Relaxed structures from a DFT study of these cases:
- the reaction Si(CH3COO)3* + CH3COOH(g) → Si(CH3COO)4* + H* (on O) at a top Si atom (originally bonded to 4 O) on amorphous SiO2 with 1.4 free OH per nm²
- the reaction Si(CH3COO)4* + 4 H* (on O) → Si vacancy holding 4 H + Si(CH3COO)4(g) at a top Si atom (originally bonded to 4 O) on amorphous SiO2 with 1.4 free OH per nm²
- the reaction Si* + 4 CH3COOH(g) → Si vacancy holding 4 H + Si(CH3COO)4(g) at a top Si atom (originally bonded to 4 O) on amorphous SiO2 with 1.4 free OH per nm²
- a top Si atom (originally bonded to 4 O) carrying 3 CH3COO (the surface has 3 H on its O atoms) on amorphous SiO2 with 1.4 free OH per nm²
- a top Si atom (originally bonded to 4 O) carrying 4 CH3COO (the surface has 4 H on its O atoms) on amorphous SiO2 with 1.4 free OH per nm²

They can include metastable forms and reference structures, such as a clean host or a free molecule. Learned potentials proposed many of the starting structures, and made any amorphous part.

A slab (C8H24O66Si29), relaxed in r2SCAN+rVV10 with the first 34 atoms held:
127
Lattice="12.0481 0 0 -0.1842 12.0409 0 0 0 30" pbc="T T F"
H 6.495 8.504 6
H 1.397 2.37 6.221
H 5.891 4.253 6.189
H 11.44 11.547 6.235
O 0.269 11.591 6.618
O 0.771 2.226 6.933
O 8.161 3.645 7.092
H 10.633 4.226 7.212
Si 6.606 3.958 7.436
Si 6.571 8.685 7.449
Si 0.771 0.764 7.654
O 7.192 10.182 7.744
H 2.94 4.14 7.884
Si 9.444 3.98 8.027
O 5.941 2.668 8.148
O 7.549 7.546 8.092
O 5.076 8.57 8.086
O 2.237 0.405 8.21
O 6.488 5.182 8.481
O 9.145 0.083 8.704
O 11.695 0.874 8.784
O 9.067 5.368 8.81
O 3.884 10.753 8.875
O 9.703 2.679 8.951
Si 7.654 6.183 8.968
Si 7.948 10.878 9.001
Si 3.326 0.06 9.346
Si 10.2 1.178 9.301
Si 4.285 9.267 9.312
O 8.806 9.659 9.647
O 2.968 8.441 9.835
O 6.863 11.426 10.101
O 5.329 9.28 10.562
O 2.308 11.819 10.685
Si 3.004 4.284 9.375
O 4.463 1.146 9.631
Si 5.348 2.476 9.625
O 3.019 5.876 9.557
O 4.388 3.706 10.013
O 1.789 3.625 10.24
O 7.325 6.436 10.529
O 6.635 2.39 10.595
Si 2.878 7.048 10.631
O 10.351 1.042 10.884
Si 9.118 9.45 11.263
O 1.476 6.941 11.397
O 9.062 3.178 11.594
O 4.16 7.071 11.634
O 11.721 3.151 11.721
O 10.562 10.016 11.695
Si 7.04 11.524 11.701
Si 7.652 2.446 11.819
Si 1.275 3.333 11.764
O 8.992 7.912 11.789
Si 10.401 2.282 11.941
Si 5.038 8.411 11.919
Si 7.667 6.972 12.013
O 7.965 10.267 12.066
Si 1.974 0.276 12.156
O 8.09 0.846 12.171
O 1.948 1.919 12.254
O 0.305 11.758 12.505
O 6.431 7.905 12.555
O 5.709 11.752 12.585
O 1.548 4.658 12.709
O 11.375 6.001 12.688
Si 0.925 6.196 12.733
H 10.781 6.759 12.66
O 4.206 9.349 12.9
Si 11.236 10.691 13.029
O 6.911 2.986 13.109
O 7.84 5.804 13.091
O 2.834 11.685 13.228
O 10.255 1.623 13.381
O -0.042 9.499 13.821
Si 3.552 10.407 13.925
O 10.024 11.325 13.932
Si 9.1 0.53 13.994
O 1.361 7.186 13.963
H 5.726 6.769 14.134
Si 5.962 11.933 14.239
O 7.549 11.58 14.362
O 5.776 5.9 14.561
Si 1.086 8.66 14.644
Si 7.094 2.542 14.676
O 9.273 4.742 14.743
Si 7.595 5.412 14.693
O 2.454 9.546 14.728
O 4.792 10.973 14.844
O 5.928 1.396 14.852
O 8.498 1.77 14.962
H 11.897 4.422 15.103
H 11.024 2.917 15.31
O 7.017 3.978 15.389
H 5.548 6.039 15.555
O 7.839 6.626 15.702
C 11.212 3.888 15.767
C 9.943 4.659 15.824
O 0.534 8.5 16.144
O 9.954 7.622 16.41
H 9.702 8.63 16.394
O 8.931 9.849 16.643
H 11.655 3.796 16.753
H 0.87 7.858 16.774
O 9.603 5.194 16.918
H 10.787 7.495 16.949
O 5.37 6.066 17.054
Si 8.58 6.736 17.201
H 5.929 10.142 17.204
C 7.936 9.461 17.269
H 7.141 11.436 17.418
O 7.716 8.229 17.619
C 6.866 10.42 17.689
C 6.093 5.646 17.962
O 7.382 5.772 18.061
O 11.605 6.937 18.232
O 9.428 6.805 18.779
H 6.705 10.341 18.765
H 5.792 3.83 19.002
H 4.412 4.945 19.087
C 5.496 4.876 19.106
C 10.696 6.791 19.057
H 5.897 5.233 20.053
C 10.991 6.58 20.513
H 0.009 6.667 20.705
H 10.638 5.589 20.804
H 10.435 7.304 21.108

A slab (C8H24O66Si29), relaxed in r2SCAN+rVV10 with the first 34 atoms held:
127
Lattice="12.0481 0 0 -0.1842 12.0409 0 0 0 30" pbc="T T F"
H 6.495 8.504 6
H 1.397 2.37 6.221
H 5.891 4.253 6.189
H 11.44 11.547 6.235
O 0.269 11.591 6.618
O 0.771 2.226 6.933
O 8.161 3.645 7.092
H 10.633 4.226 7.212
Si 6.606 3.958 7.436
Si 6.571 8.685 7.449
Si 0.771 0.764 7.654
O 7.192 10.182 7.744
H 2.94 4.14 7.884
Si 9.444 3.98 8.027
O 5.941 2.668 8.148
O 7.549 7.546 8.092
O 5.076 8.57 8.086
O 2.237 0.405 8.21
O 6.488 5.182 8.481
O 9.145 0.083 8.704
O 11.695 0.874 8.784
O 9.067 5.368 8.81
O 3.884 10.753 8.875
O 9.703 2.679 8.951
Si 7.654 6.183 8.968
Si 7.948 10.878 9.001
Si 3.326 0.06 9.346
Si 10.2 1.178 9.301
Si 4.285 9.267 9.312
O 8.806 9.659 9.647
O 2.968 8.441 9.835
O 6.863 11.426 10.101
O 5.329 9.28 10.562
O 2.308 11.819 10.685
Si 2.926 4.295 9.371
O 4.472 1.151 9.646
Si 5.316 2.521 9.629
O 2.948 5.884 9.579
O 4.302 3.712 9.99
O 1.706 3.636 10.244
O 7.345 6.417 10.535
O 6.539 2.651 10.675
Si 2.852 7.063 10.651
O 10.437 1.067 10.878
Si 9.116 9.497 11.285
O 1.46 6.97 11.439
O 9.1 3.231 11.549
O 4.138 7.093 11.654
Si 7.065 11.591 11.679
Si 7.676 2.496 11.786
Si 1.281 3.34 11.797
O 8.986 7.961 11.77
O 10.527 10.101 11.802
O 8.075 0.923 11.868
Si 10.382 2.283 11.939
O 11.725 3.157 11.896
Si 5.065 8.407 11.921
Si 7.719 6.977 12.002
O 7.952 10.311 12.077
Si 2.015 0.285 12.167
O 1.988 1.93 12.251
O 6.44 7.847 12.558
O 0.35 11.781 12.56
O 5.766 11.846 12.622
O 1.607 4.666 12.728
O 11.409 6.158 12.731
Si 0.966 6.204 12.783
O 4.312 9.384 12.927
O 7.953 5.813 13.088
Si 11.308 10.697 13.111
O 7.169 2.915 13.236
O 2.897 11.7 13.226
H 10.842 5.582 13.254
O 10.141 1.606 13.369
O 0.07 9.488 13.826
Si 3.644 10.443 13.936
O 1.473 7.171 14.012
H 5.79 6.645 14.072
O 10.228 11.355 14.18
Si 9.281 0.512 14.263
O 7.67 11.673 14.295
Si 6.054 12.007 14.251
O 5.911 5.817 14.565
O 9.494 4.842 14.715
Si 7.736 5.431 14.689
Si 1.195 8.662 14.658
O 2.557 9.565 14.746
Si 7.331 2.523 14.81
O 4.881 11.042 14.854
O 6.109 1.426 14.98
H 11.444 3.275 14.99
O 8.696 1.717 15.276
O 7.277 3.995 15.456
H 5.669 5.99 15.551
H 0.165 4.731 15.668
O 7.957 6.648 15.701
C 11.415 3.993 15.807
C 10.119 4.725 15.827
O 0.637 8.517 16.163
O 10.047 7.659 16.436
H 9.764 8.65 16.365
O 8.919 9.859 16.571
H 11.584 3.51 16.766
H 1.005 7.9 16.8
O 9.723 5.209 16.919
O 5.477 6.042 17.044
H 10.881 7.569 16.978
Si 8.674 6.755 17.21
C 7.96 9.459 17.244
H 5.946 10.113 17.162
H 7.13 11.42 17.421
O 7.794 8.232 17.64
C 6.871 10.394 17.67
C 6.2 5.635 17.956
O 7.489 5.768 18.055
O 11.694 6.976 18.263
H 6.693 10.293 18.741
O 9.515 6.811 18.79
H 4.523 4.872 19.047
H 5.989 3.861 19.095
C 5.606 4.884 19.114
C 10.782 6.806 19.078
H 5.933 5.329 20.053
C 11.066 6.569 20.532
H 0.076 6.694 20.741
H 10.754 5.555 20.789
H 10.471 7.249 21.14

A slab (C8H24O66Si29), relaxed in r2SCAN+rVV10 with the first 34 atoms held:
127
Lattice="12.0481 0 0 -0.1842 12.0409 0 0 0 30" pbc="T T F"
H 6.495 8.504 6
H 1.397 2.37 6.221
H 5.891 4.253 6.189
H 11.44 11.547 6.235
O 0.269 11.591 6.618
O 0.771 2.226 6.933
O 8.161 3.645 7.092
H 10.633 4.226 7.212
Si 6.606 3.958 7.436
Si 6.571 8.685 7.449
Si 0.771 0.764 7.654
O 7.192 10.182 7.744
H 2.94 4.14 7.884
Si 9.444 3.98 8.027
O 5.941 2.668 8.148
O 7.549 7.546 8.092
O 5.076 8.57 8.086
O 2.237 0.405 8.21
O 6.488 5.182 8.481
O 9.145 0.083 8.704
O 11.695 0.874 8.784
O 9.067 5.368 8.81
O 3.884 10.753 8.875
O 9.703 2.679 8.951
Si 7.654 6.183 8.968
Si 7.948 10.878 9.001
Si 3.326 0.06 9.346
Si 10.2 1.178 9.301
Si 4.285 9.267 9.312
O 8.806 9.659 9.647
O 2.968 8.441 9.835
O 6.863 11.426 10.101
O 5.329 9.28 10.562
O 2.308 11.819 10.685
Si 2.93 4.296 9.369
O 4.473 1.151 9.647
Si 5.318 2.519 9.628
O 2.96 5.884 9.576
O 4.301 3.707 9.997
O 1.704 3.639 10.236
O 7.349 6.413 10.535
O 6.55 2.652 10.662
Si 2.868 7.062 10.652
O 10.455 1.084 10.879
Si 9.124 9.483 11.284
O 1.472 6.948 11.439
O 9.107 3.24 11.56
O 4.153 7.087 11.653
Si 7.08 11.588 11.677
Si 7.68 2.497 11.778
Si 1.29 3.344 11.791
O 9 7.943 11.766
O 10.541 10.087 11.795
O 8.088 0.926 11.863
Si 10.392 2.292 11.944
O 11.72 3.206 11.9
Si 5.069 8.414 11.932
Si 7.695 6.994 12.007
O 7.981 10.322 12.077
Si 2.014 0.281 12.167
O 1.977 1.929 12.246
O 6.476 7.934 12.518
H 10.95 5.42 12.633
O 0.349 11.781 12.556
O 5.779 11.84 12.615
O 1.653 4.662 12.719
Si 1.022 6.206 12.815
O 4.265 9.388 12.906
O 11.473 6.138 12.999
O 7.875 5.808 13.085
Si 11.311 10.691 13.106
O 7.143 2.912 13.218
O 2.898 11.715 13.232
O 10.163 1.609 13.371
O 0.084 9.488 13.817
Si 3.641 10.448 13.937
O 1.541 7.2 14.006
O 10.228 11.354 14.172
Si 6.06 11.997 14.244
Si 9.285 0.518 14.257
H 5.241 5.282 14.289
O 7.678 11.677 14.294
O 5.851 5.946 14.632
O 9.385 4.818 14.727
Si 7.672 5.453 14.692
Si 1.209 8.677 14.664
Si 7.311 2.524 14.795
O 2.554 9.598 14.777
O 4.89 11.033 14.845
H 11.438 3.409 14.901
O 6.099 1.418 14.967
O 8.687 1.737 15.253
O 7.176 3.995 15.428
H 5.646 6.083 15.644
H 0.104 4.813 15.739
O 7.889 6.664 15.705
C 11.365 4.054 15.772
C 10.059 4.767 15.805
O 0.619 8.511 16.152
O 9.968 7.743 16.422
H 9.672 8.732 16.388
O 8.816 9.922 16.632
H 11.497 3.489 16.693
H 0.956 7.888 16.8
O 9.705 5.29 16.9
H 10.816 7.648 16.937
O 5.433 6.059 17.096
Si 8.633 6.79 17.2
H 5.834 10.096 17.173
C 7.857 9.482 17.281
H 6.981 11.419 17.502
O 7.713 8.243 17.641
C 6.739 10.38 17.712
C 6.18 5.648 17.992
O 7.467 5.776 18.059
O 11.649 7.04 18.239
O 9.473 6.871 18.78
H 6.539 10.24 18.774
H 5.995 3.874 19.136
H 4.523 4.877 19.11
C 10.742 6.873 19.061
C 5.607 4.894 19.159
H 5.947 5.344 20.092
C 11.035 6.645 20.515
H 0.039 6.812 20.725
H 10.767 5.616 20.765
H 10.41 7.294 21.126

A slab (C8H24O66Si29), relaxed in r2SCAN+rVV10 with the first 34 atoms held:
127
Lattice="12.0481 0 0 -0.1842 12.0409 0 0 0 30" pbc="T T F"
H 6.495 8.504 6
H 1.397 2.37 6.221
H 5.891 4.253 6.189
H 11.44 11.547 6.235
O 0.269 11.591 6.618
O 0.771 2.226 6.933
O 8.161 3.645 7.092
H 10.633 4.226 7.212
Si 6.606 3.958 7.436
Si 6.571 8.685 7.449
Si 0.771 0.764 7.654
O 7.192 10.182 7.744
H 2.94 4.14 7.884
Si 9.444 3.98 8.027
O 5.941 2.668 8.148
O 7.549 7.546 8.092
O 5.076 8.57 8.086
O 2.237 0.405 8.21
O 6.488 5.182 8.481
O 9.145 0.083 8.704
O 11.695 0.874 8.784
O 9.067 5.368 8.81
O 3.884 10.753 8.875
O 9.703 2.679 8.951
Si 7.654 6.183 8.968
Si 7.948 10.878 9.001
Si 3.326 0.06 9.346
Si 10.2 1.178 9.301
Si 4.285 9.267 9.312
O 8.806 9.659 9.647
O 2.968 8.441 9.835
O 6.863 11.426 10.101
O 5.329 9.28 10.562
O 2.308 11.819 10.685
Si 3.046 4.293 9.377
O 3.094 5.885 9.547
O 4.465 1.14 9.634
Si 5.363 2.457 9.62
O 4.422 3.695 10.026
O 1.826 3.665 10.254
O 6.704 2.316 10.512
O 7.366 6.396 10.554
Si 2.898 7.047 10.627
O 10.348 1.055 10.884
O 1.469 6.896 11.346
Si 9.125 9.445 11.26
O 9.077 3.197 11.604
O 11.738 3.183 11.671
O 4.153 7.091 11.654
O 10.572 10.021 11.659
Si 7.049 11.519 11.699
Si 7.667 2.45 11.765
Si 1.294 3.357 11.766
O 9.016 7.901 11.795
Si 10.433 2.305 11.927
Si 5.038 8.426 11.942
Si 7.658 6.993 12.034
O 7.99 10.281 12.071
Si 1.973 0.294 12.15
O 8.121 0.852 12.191
O 1.96 1.939 12.246
H 10.831 6.804 12.414
O 6.476 7.992 12.496
O 0.285 11.809 12.464
O 5.726 11.777 12.578
O 1.536 4.67 12.736
O 11.371 6.064 12.724
Si 0.949 6.218 12.728
O 4.205 9.389 12.9
O 6.807 3.016 12.966
Si 11.232 10.727 12.985
O 7.776 5.884 13.219
O 2.81 11.695 13.237
O 10.309 1.663 13.37
O -0.014 9.552 13.765
Si 9.083 0.6 13.9
O 1.391 7.246 13.909
Si 3.549 10.427 13.94
O 9.993 11.363 13.861
Si 5.955 11.978 14.233
O 5.436 6.074 14.4
O 7.548 11.642 14.389
Si 7.037 2.621 14.534
H 10.659 5.704 14.544
Si 6.967 5.633 14.649
Si 1.086 8.701 14.63
O 5.899 1.465 14.788
O 8.455 1.889 14.802
O 2.461 9.569 14.764
O 4.787 11.027 14.842
O 6.998 4.076 15.213
H 4.925 6.064 15.223
O 10.55 5.837 15.5
H 10.219 6.754 15.615
O 7.725 6.507 15.772
O 9.908 8.481 15.916
O 0.539 8.48 16.123
H 11.611 8.522 16.176
H 9.87 4.854 16.321
H 10.131 10.954 16.44
C 9.106 9.09 16.632
H 8.373 11.081 16.739
O 9.581 4.012 16.884
C 9.285 10.535 16.977
O 4.983 5.991 17.163
O 8.068 8.536 17.185
Si 7.905 6.791 17.37
C 8.49 4.003 17.554
H 8.655 1.884 17.727
O 7.732 4.982 17.75
H 11.882 5.961 17.894
H 7.047 2.573 18.145
O 9.427 6.772 18.071
H 9.445 10.611 18.054
C 8.126 2.711 18.192
C 5.351 6.524 18.188
O 6.571 7.039 18.351
C 11.56 6.247 18.897
C 10.08 6.064 19.023
H 11.809 7.304 19.005
H 8.405 2.784 19.246
H 3.497 6.316 19.213
C 4.496 6.695 19.402
H 0.026 5.66 19.652
H 4.459 7.749 19.677
O 9.524 5.399 19.857
H 4.953 6.163 20.238

A slab (C8H24O66Si29), relaxed in r2SCAN+rVV10 with the first 34 atoms held:
127
Lattice="12.0481 0 0 -0.1842 12.0409 0 0 0 30" pbc="T T F"
H 6.495 8.504 6
H 1.397 2.37 6.221
H 5.891 4.253 6.189
H 11.44 11.547 6.235
O 0.269 11.591 6.618
O 0.771 2.226 6.933
O 8.161 3.645 7.092
H 10.633 4.226 7.212
Si 6.606 3.958 7.436
Si 6.571 8.685 7.449
Si 0.771 0.764 7.654
O 7.192 10.182 7.744
H 2.94 4.14 7.884
Si 9.444 3.98 8.027
O 5.941 2.668 8.148
O 7.549 7.546 8.092
O 5.076 8.57 8.086
O 2.237 0.405 8.21
O 6.488 5.182 8.481
O 9.145 0.083 8.704
O 11.695 0.874 8.784
O 9.067 5.368 8.81
O 3.884 10.753 8.875
O 9.703 2.679 8.951
Si 7.654 6.183 8.968
Si 7.948 10.878 9.001
Si 3.326 0.06 9.346
Si 10.2 1.178 9.301
Si 4.285 9.267 9.312
O 8.806 9.659 9.647
O 2.968 8.441 9.835
O 6.863 11.426 10.101
O 5.329 9.28 10.562
O 2.308 11.819 10.685
Si 2.996 4.285 9.371
O 3.078 5.878 9.547
O 4.478 1.136 9.648
Si 5.349 2.484 9.62
O 4.355 3.682 10.021
O 1.758 3.665 10.239
O 6.683 2.53 10.506
O 7.361 6.409 10.553
Si 2.896 7.046 10.616
O 10.371 1.044 10.889
O 1.456 6.89 11.316
Si 9.156 9.459 11.253
O 10.646 9.957 11.612
O 9.109 3.195 11.691
O 4.136 7.107 11.668
Si 7.113 11.568 11.692
Si 7.657 2.49 11.765
O 11.728 3.121 11.78
Si 1.271 3.326 11.761
O 9.015 7.917 11.798
Si 5.043 8.438 11.937
O 8.049 0.927 12.018
Si 10.407 2.228 12.007
Si 7.676 6.989 12.033
O 8.056 10.323 12.072
Si 2.011 0.285 12.16
O 1.996 1.934 12.245
H 10.87 6.796 12.407
O 6.46 7.957 12.526
O 0.347 11.762 12.478
O 1.562 4.655 12.719
Si 1 6.21 12.709
O 5.823 11.702 12.662
O 11.421 6.106 12.8
Si 11.292 10.658 12.95
O 6.816 3.062 12.99
O 4.251 9.377 12.958
O 7.829 5.884 13.21
O 2.887 11.723 13.245
O 10.355 1.566 13.454
O 0.071 9.469 13.718
O 10.081 11.23 13.847
O 1.533 7.21 13.88
Si 3.62 10.462 13.974
Si 6.073 11.991 14.284
Si 9.339 0.575 14.375
H 3.406 2.305 14.539
Si 7.088 2.675 14.546
O 7.671 11.697 14.524
H 11.058 6.003 14.614
H 5.717 7.274 14.627
Si 1.184 8.661 14.593
H 2.253 3.619 14.721
O 5.968 1.483 14.806
Si 7.249 5.683 14.766
O 2.501 9.607 14.789
O 8.505 2.007 14.87
O 5.784 6.363 14.921
O 4.861 11.05 14.89
O 6.982 4.129 15.244
C 2.903 2.937 15.273
O 10.985 6.072 15.585
O 1.154 1.296 15.714
H 9.257 6.239 15.705
O 8.289 6.382 15.778
O 10.156 0.492 15.938
H 3.629 3.493 15.858
H 11.318 5.214 15.933
H 8.831 10.197 15.942
C 2.076 2.1 16.139
H 0.051 7.522 16.071
O 0.599 8.332 16.067
H 10.426 9.418 16.22
C 9.731 10.194 16.546
C 10.435 11.495 16.497
O 11.938 3.712 16.584
H 9.18 2.878 17.069
O 11.553 11.549 17.11
C 11.244 3.054 17.34
Si 0.812 0.822 17.407
O 2.181 2.051 17.412
O 1.968 11.526 17.351
H 9.677 4.488 17.596
H 9.495 9.985 17.593
C 9.855 3.425 17.736
O 11.648 1.902 17.877
C 1.84 11.427 18.605
H 9.645 3.12 18.759
O 1.155 0.215 19.077
H 3.627 10.466 19.15
H 2.192 9.459 19.179
C 2.574 10.452 19.428
H 2.44 10.651 20.486

A slab (C8H24O66Si29), relaxed in r2SCAN+rVV10 with the first 34 atoms held:
127
Lattice="12.0481 0 0 -0.1842 12.0409 0 0 0 30" pbc="T T F"
H 6.495 8.504 6
H 1.397 2.37 6.221
H 5.891 4.253 6.189
H 11.44 11.547 6.235
O 0.269 11.591 6.618
O 0.771 2.226 6.933
O 8.161 3.645 7.092
H 10.633 4.226 7.212
Si 6.606 3.958 7.436
Si 6.571 8.685 7.449
Si 0.771 0.764 7.654
O 7.192 10.182 7.744
H 2.94 4.14 7.884
Si 9.444 3.98 8.027
O 5.941 2.668 8.148
O 7.549 7.546 8.092
O 5.076 8.57 8.086
O 2.237 0.405 8.21
O 6.488 5.182 8.481
O 9.145 0.083 8.704
O 11.695 0.874 8.784
O 9.067 5.368 8.81
O 3.884 10.753 8.875
O 9.703 2.679 8.951
Si 7.654 6.183 8.968
Si 7.948 10.878 9.001
Si 3.326 0.06 9.346
Si 10.2 1.178 9.301
Si 4.285 9.267 9.312
O 8.806 9.659 9.647
O 2.968 8.441 9.835
O 6.863 11.426 10.101
O 5.329 9.28 10.562
O 2.308 11.819 10.685
Si 2.974 4.292 9.379
Si 5.343 2.495 9.621
O 3.031 5.882 9.573
O 4.478 1.14 9.655
O 4.341 3.689 10.016
O 1.742 3.661 10.258
O 6.672 2.566 10.524
O 7.352 6.427 10.54
Si 2.873 7.056 10.646
O 10.397 1.044 10.884
Si 9.174 9.478 11.243
O 1.459 6.894 11.395
O 10.655 10.014 11.598
O 9.137 3.173 11.716
O 4.135 7.111 11.673
Si 7.123 11.569 11.686
Si 7.673 2.483 11.761
Si 1.295 3.332 11.795
O 9.009 7.955 11.782
O 11.75 3.104 11.876
Si 5.054 8.432 11.943
O 8.066 0.922 11.984
Si 10.426 2.193 12.029
Si 7.691 7.017 12.007
O 8.085 10.346 12.079
Si 2.042 0.299 12.164
O 2.048 1.946 12.262
O 6.466 7.947 12.53
O 0.352 11.836 12.482
O 5.857 11.713 12.685
O 1.598 4.645 12.761
Si 1.025 6.211 12.804
O 4.257 9.398 12.938
Si 11.363 10.663 12.922
O 6.865 3.013 13.027
O 11.464 6.237 12.958
O 7.886 5.87 13.12
H 10.933 5.508 13.336
O 2.895 11.717 13.261
O 10.375 1.441 13.44
O 0.24 9.476 13.552
O 1.638 7.216 13.946
O 10.168 11.107 13.948
H 10.36 7.657 13.955
Si 3.657 10.461 13.983
Si 6.12 11.965 14.306
Si 9.392 0.483 14.403
O 9.709 4.72 14.407
H 9.828 9.032 14.439
O 7.722 11.628 14.537
Si 7.181 2.619 14.571
Si 8.193 5.296 14.62
Si 1.25 8.694 14.564
O 9.987 8.119 14.729
H 2.287 3.166 14.767
O 2.568 9.613 14.842
O 6.047 1.454 14.864
H 3.234 1.682 14.917
O 8.579 1.918 14.907
O 4.897 11.047 14.901
H 10.149 4.193 15.103
O 7.203 4.114 15.224
C 2.811 2.514 15.476
H 8.672 7.209 15.501
O 8.093 6.459 15.739
H 11.644 8.187 15.838
O 10.204 0.461 15.992
H 3.582 3.098 15.973
O 0.501 8.501 15.993
H 8.758 10.24 16.166
O 1.085 0.983 16.265
O 11.145 3.379 16.283
C 1.833 2.045 16.452
C 10.272 11.593 16.822
H 10.204 9.5 16.941
C 9.505 10.335 16.947
C 10.629 3.153 17.355
H 9.267 4.795 17.421
O 1.57 2.589 17.56
H 8.557 3.2 17.67
O 11.219 11.774 17.67
Si 0.325 1.18 17.818
C 9.42 3.83 17.899
H 9.022 10.339 17.928
O 11.104 2.191 18.173
O 3.089 0.3 18.465
H 9.486 3.931 18.98
O 1.009 0.673 19.231
C 2.321 0.339 19.387
C 2.64 0.035 20.814
H 3.494 11.77 20.902
H 1.795 11.288 21.177
H 2.452 0.919 21.424

A slab (C8H24O66Si29), relaxed in r2SCAN+rVV10 with the first 34 atoms held:
127
Lattice="12.0481 0 0 -0.1842 12.0409 0 0 0 30" pbc="T T F"
H 6.495 8.504 6
H 1.397 2.37 6.221
H 5.891 4.253 6.189
H 11.44 11.547 6.236
O 0.269 11.591 6.618
O 0.771 2.226 6.933
O 8.161 3.645 7.092
H 10.633 4.226 7.212
Si 6.606 3.958 7.436
Si 6.571 8.685 7.449
Si 0.771 0.764 7.654
O 7.192 10.182 7.744
H 2.94 4.14 7.884
Si 9.444 3.98 8.027
O 5.941 2.668 8.148
O 7.549 7.546 8.092
O 5.076 8.57 8.086
O 2.237 0.405 8.21
O 6.488 5.182 8.481
O 9.145 0.083 8.704
O 11.695 0.874 8.784
O 9.067 5.368 8.81
O 3.884 10.753 8.875
O 9.703 2.679 8.951
Si 7.654 6.183 8.968
Si 7.948 10.878 9.001
Si 3.326 0.06 9.346
Si 10.2 1.178 9.301
Si 4.285 9.267 9.312
O 8.806 9.659 9.647
O 2.968 8.441 9.835
O 6.863 11.426 10.101
O 5.329 9.28 10.562
O 2.308 11.819 10.685
Si 2.994 4.294 9.373
Si 5.344 2.487 9.615
O 3.064 5.884 9.561
O 4.477 1.137 9.652
O 4.357 3.688 10.021
O 1.757 3.66 10.231
O 6.696 2.515 10.48
O 7.343 6.423 10.537
Si 2.868 7.051 10.635
O 10.383 1.064 10.889
O 1.435 6.875 11.346
Si 9.169 9.476 11.253
Si 7.651 2.49 11.748
O 9.098 3.211 11.705
O 4.117 7.114 11.68
O 10.636 10.016 11.669
Si 7.122 11.578 11.688
O 11.739 3.161 11.785
Si 1.295 3.337 11.765
O 8.998 7.955 11.768
Si 5.046 8.429 11.943
O 8.064 0.933 12.015
Si 10.421 2.264 11.984
Si 7.69 7.015 12.002
O 8.079 10.352 12.091
Si 2.04 0.295 12.165
O 2.016 1.936 12.218
O 6.457 7.938 12.53
O 0.383 11.764 12.524
O 1.628 4.641 12.723
O 5.86 11.709 12.693
Si 1.001 6.18 12.752
O 11.446 6.152 12.878
O 4.257 9.395 12.944
O 6.752 3.031 12.952
Si 11.315 10.685 12.998
O 7.896 5.86 13.106
O 2.926 11.746 13.246
O 10.378 1.596 13.431
H 10.962 5.515 13.424
O 0.039 9.481 13.803
O 1.606 7.22 13.873
Si 3.64 10.468 13.967
O 10.136 11.282 13.955
H 3.285 2.756 14.257
Si 6.099 11.978 14.313
Si 9.371 0.625 14.358
Si 7.039 2.674 14.508
H 8.496 9.683 14.517
Si 8.062 5.343 14.649
Si 1.208 8.641 14.582
H 9.743 8.79 14.55
O 7.718 11.707 14.575
O 9.58 4.702 14.709
O 5.977 1.468 14.842
O 8.492 2.048 14.774
H 9.602 3.731 14.751
O 2.493 9.64 14.78
O 8.861 8.883 14.928
O 4.885 11.038 14.903
O 0.902 2.103 15.128
O 7.02 4.16 15.166
C 3.117 3.067 15.283
H 3.076 4.159 15.331
H 8.131 7.447 15.401
O 7.863 6.547 15.687
C 1.82 2.547 15.77
O 10.216 0.862 15.938
H 3.925 2.733 15.931
O 0.623 8.268 16.055
H 0.591 7.316 16.234
O 0.276 5.244 16.365
H 9.886 10.329 16.425
H 11.648 10.41 16.457
C 10.903 0.224 16.747
C 10.733 10.804 16.912
C 11.371 4.889 17.001
O 1.7 2.621 17.144
H 10.34 6.736 17.152
O 11.151 3.544 17.281
H 9.343 5.306 17.508
O 11.674 0.886 17.572
C 10.329 5.751 17.61
Si 0.193 2.444 17.744
H 10.795 10.56 17.972
H 10.566 5.838 18.675
O 0.371 2.412 19.386
O 0.754 4.616 19.544
C 0.685 3.541 20.079
C 0.912 3.259 21.527
H 1.73 2.546 21.632
H 0.024 2.79 21.952
H 1.144 4.18 22.051
